Calculated properties

compound & case & functional & remark & NQCC C_Q for ¹⁷O [MHz] \\
\hline
amorphous InGaZnO4 with a low mass density of 5.53 g cm⁻³ & O atom (bonded to 1 Ga and 2 Zn at 1.84 to 1.96 Å), non-defective cell, melt-quench realization 7 & r2SCAN with semicore states & such values missed their lab check; a learned potential made the glass & 4.63 \\